Computed values

| compound | system | method | remark | result |
|---|---|---|---|---|
| reaction HF* → F* + H* on Al-terminated θ-CuAl2(001) precovered with 10.9 F per nm² | lateral cell area: 1.46 nm² | harmonic transition-state theory on RPBE//rev-vdW-DF2 | the layer has a lower arrangement that the search missed; the barrier may be too high, as the path starts above the reactants' lowest state; the surface itself rearranges; counts from the reactant's rearranged layer; the top may be too high, as its layer is in a higher form than the reactant's; the search may have missed a lower arrangement of the layer; may include a further rebuilding of the surface; any barrier to entering the layer is left out; the saddle is mainly another motion than the bond's breaking | log10(s_r) at 300 °C, with s_r the reactive sticking coefficient without blocking by the layer -4.8 |
| amorphous InGaZnO₄ with a low mass density of 5.24 g cm⁻³ | Zn atom (neighbours O at 1.99, 2.02, 2.06, 2.07 and 2.19 Å; nearest metal Ga at 2.63 Å), quenched, defect-free, sample ID 5 | r2SCAN ΔSCF | not checked against measurements; a learned potential made the glass | core-electron binding energy shift ΔCEBE of Zn 2p from the Zn mean in the defect-free film -0.04 eV |
| Ru(0001), with a full layer of H in fcc hollows | C atom (in C6H12; bonded to 3 H and C; one of 2 alike) of reacted 3-hexyne (turned into C6H11 (with H from the slab, on H and Ru)), coverage 0.99 per nm² | RPBE ΔSCF on r2SCAN+rVV10 geometries | its lab check passed, but had no case like this; other products may be lower | E_B(C 1s) (E_F = 0, calibrated to one experimental line) 284.33 eV |
| AlH(CH₃)₂(a) → AlH(CH₃)(a) + CH₃(a) at the Al-terminated Al₃Ti(110) surface | - | rev-vdW-DF2 | this method missed its lab check; no saddle was found on the path; the top lies below the separated reactants or products | top of the proposed energy profile, referenced to the adsorbed reactant 0.00 eV; E_max of the proposed path vs. gas-phase reactant -1.48 eV |
| EtNH2 adsorbed on hydroxylated monoclinic ZrO2(-111), with 4.5 bridging OH per nm² | coverage 0.75 per nm², intact | RPBE-D3//r2SCAN+rVV10 | not checked against measurements | binding energy to the surface (negative if bound) -1.25 eV |
| amorphous Si₃N₄ with 4.3×10¹⁴ cm⁻² NH₂ and 4.3×10¹⁴ cm⁻² NH | reaction N-H* + Ru(cymene)(chd) → N-Ru(chd)(cymene·H)* (Ru(cymene)(chd) = (1,3-cyclohexadiene)(p-cymene)ruthenium), slab cell with a surface area of 1.16 nm² | HSE06-D3(BJ)//r2SCAN+rVV10 | not checked against measurements; its edge-sharing tetrahedra may be unusually reactive; one patch of a glass that a learned potential made; the slab has a lower form | E(adsorbed products) − E(separated reactants) 0.32 eV |
| isolated system of one neutral lithium atom and one neutral manganese atom | lowest electronic state found, head-on collision, vs. center-of-mass energy | scalar-relativistic CCSD(T) | not checked against measurements | minimum approach distance at an energy of 1 eV 2.029 Å; minimum approach distance at an energy of 10 eV 1.141 Å; minimum approach distance at an energy of 30 eV 0.864 Å; minimum approach distance at an energy of 100 eV 0.618 Å; minimum approach distance at an energy of 300 eV 0.4176 Å; minimum approach distance at an energy of 1000 eV 0.2585 Å |
| CH₂CHCO on the (111) surface of rhodium | - | rev-vdW-DF2 | - | minimum bond length from adsorbed-species carbon to surface rhodium 2.04 Å; minimum bond length from adsorbed-species oxygen to surface rhodium 2.11 Å; internal C-H bond length of the adsorbate 1.10 Å; d_max(C-C) within the adsorbate 1.47 Å; internal C-O bond length of the adsorbate 1.28 Å |
| exchange of ligands between MoOCl₃(g) and SiH₃N(CH₃)₂(g) producing MoO(N(CH₃)₂)Cl₂(g) and SiH₃Cl(g) | - | transition-state theory with Eckart tunneling on PBE0-D3(BJ)//ωB97X-D3(BJ) | not checked against measurements; overstated, as the saddle lies below the reactants | decadic logarithm of the reaction rate constant in cm³ per molecule per second at 100 °C in the high-pressure limit -12.6; decadic logarithm of the reaction rate constant in cm³ per molecule per second at 200 °C in the high-pressure limit -13.3; decadic logarithm of the reaction rate constant in cm³ per molecule per second at 300 °C in the high-pressure limit -13.8; decadic logarithm of the reaction rate constant in cm³ per molecule per second at 400 °C in the high-pressure limit -14.0 |
| TiN(100) (clean surface) | reaction BuCHCH2 → C6H11* + H* (by C-H scission, on the surface's metal atoms; BuCHCH2 = 1-hexene), cell footprint 1.16 nm², gas pressure set to 10 Pa | transition-state theory on rev-vdW-DF2//r2SCAN+rVV10 | this method missed its lab check on sticking probabilities; crowded by its periodic images | Arrhenius activation energy for reaction from the adsorbed state (250 °C) 1.20 eV; log k (base 10, k in s⁻¹) for the surface reaction from the adsorbed state at 250 °C 1.2 |
| an adlayer of NH on Si-terminated tetragonal MoSi2(112) | 1.24 nm² cell | RPBE//rev-vdW-DF2 | not checked against measurements; the surface itself rearranges | E_form per adsorbate (mean, 7.3 nm⁻², reference states NH₃(g), H₂(g)) -0.07 eV; E_form per adsorbate (mean, 9.7 nm⁻², reference states NH₃(g), H₂(g)) 0.01 eV; E_form per adsorbate (mean, 12.1 nm⁻², reference states NH₃(g), H₂(g)) 0.11 eV; E_form per adsorbate (mean, 16.9 nm⁻², reference states NH₃(g), H₂(g)) 0.47 eV |
| gas-phase dissociative ionization e⁻ + MeCHO → CH3CO + H⁺ + 2 e⁻ | parent molecule: acetaldehyde | CCSD(T)//ωB97X-D3(BJ) | - | thermochemical threshold at 0 K 17.38 eV |